DFT results

compound, space group, method, result
Sn₃SiGe₄, P4̄3m, DFT (PBEsol), mass density 5.275 g/cc; average nearest-neighbour interatomic distance 2.518 Å; unit cell dimension a 5.967 Å; mean separation ⟨d⟩ between silicon and its 4 closest neighbors 2.450 Å; mean separation ⟨d⟩ between tin and its 4 closest neighbors 2.631 Å
GaInB₆N₄P₄, Cm, DFT (PBEsol), mass density 3.862 g/cc; average nearest-neighbour interatomic distance 1.682 Å; unit cell dimension a 12.61 Å; b-axis lattice constant 2.895 Å; length of lattice vector c 10.13 Å; β (conventional cell) 92.81 degrees
CSi₂, Cm, DFT (PBEsol), mass density 2.833 g/cc; average nearest-neighbour interatomic distance 1.860 Å; unit cell dimension a 5.726 Å; b-axis lattice constant 9.959 Å; length of lattice vector c 5.899 Å; β (conventional cell) 108.1 degrees
InAlSc₂O₆, Cm, DFT (PBE), mass density 4.559 g/cc; average nearest-neighbour interatomic distance 1.983 Å; unit cell dimension a 11.42 Å; b-axis lattice constant 3.153 Å; length of lattice vector c 6.874 Å; β (conventional cell) 105.3 degrees
Ge₃Sn₂SiN₈, Pm, DFT (PBE), mass density 5.176 g/cc; average nearest-neighbour interatomic distance 1.851 Å; unit cell dimension a 8.220 Å; b-axis lattice constant 3.192 Å; length of lattice vector c 8.243 Å; β (conventional cell) 117.9 degrees
Cd₆SeSTe₄, Cm, r2SCAN meta-GGA, mass density 5.538 g/cc; average nearest-neighbour interatomic distance 2.699 Å; unit cell dimension a 19.58 Å; b-axis lattice constant 4.513 Å; length of lattice vector c 9.039 Å; β (conventional cell) 103.3 degrees
Ga₃Al₅In₂N₁₀, Pm, DFT (PBEsol), mass density 6.251 g/cc; average nearest-neighbour interatomic distance 2.086 Å; unit cell dimension a 5.172 Å; b-axis lattice constant 2.985 Å; length of lattice vector c 12.40 Å; β (conventional cell) 98.01 degrees
Pd₆SiGe₂, P6̄, DFT (PBEsol), mass density 10.32 g/cc; average nearest-neighbour interatomic distance 2.481 Å; unit cell dimension a 6.602 Å; length of lattice vector c 3.462 Å; mean separation ⟨d⟩ between germanium and its 9 closest neighbors 2.591 Å; mean separation ⟨d⟩ between silicon and its 9 closest neighbors 2.528 Å